First-principles data

transition-state theory on r2SCAN+rVV10 (no better than guessing on published processes) gives the initial uptake of tricarbonyl(2,3-dimethylbutadiene)ruthenium with no inhibitor on bare Pt(111) versus methylated amorphous SiO2 (a model of SiOCH), with 2.8 Si-CH3 and 1.4 OH per nm² (precursor at 10 Pa) (remark: this method missed its lab check on sticking probabilities; first steps on ideal surfaces, not a film's selectivity; one patch of a glass that a learned potential made; the limits are for a further step that takes 1 s or no time; the slab may have a lower form; this approach missed its lab check on selectivity; uptake on Pt(111) may be too high; uptake on SiOCH may be too low) a lower limit of log10 of the uptake rate on Pt(111) over that on SiOCH (250 °C) of 12.0, a lower limit of log10 of the uptake rate on Pt(111) over that on SiOCH (350 °C) of 11.1, a upper limit of log10 of the uptake rate on Pt(111) over that on SiOCH (250 °C) of 13.6 and a upper limit of log10 of the uptake rate on Pt(111) over that on SiOCH (350 °C) of 13.7.